Calculated properties

A P-for-Si substitution neighboring the H interstitial in β-Si3N4 (defect charge -2, C1 point symmetry) was studied in r2SCAN meta-GGA, where its bond length H-N (at the defect) equals 1.023 Å, its distance H···N (to the nearest acceptor that the defect's H faces) equals 2.049 Å and its net spin moment equals 0 μB.

Within HSE06 at r2SCAN's lattice, a Ca-for-Ga substitution neighboring the H interstitial in wurtzite GaN [#186] (q = 0, point group Cs) is found to have a bond length H-N (at the defect) of 1.017 Å and a distance H···N (to the nearest acceptor that the defect's H faces) of 2.171 Å.

Within HSE06 at r2SCAN's lattice, a Li-for-Al substitution neighboring the H interstitial in w-AlN (0 charge state, slightly distorted from C3v to Cs) is found to have a bond length H-N (at the defect) of 1.014 Å, a distance H···N (to the nearest acceptor that the defect's H faces) of 2.513 Å and a bond length Li-H (at the defect) of 1.831 Å.

The H interstitial in h-BN [#194] (trigonal C_3v center with net charge +1, cell parameters taken from experiment) was studied in RPBE, where its bond length H-N (at the defect) equals 1.046 Å and its distance H···N (to the nearest acceptor that the defect's H faces) equals 2.485 Å.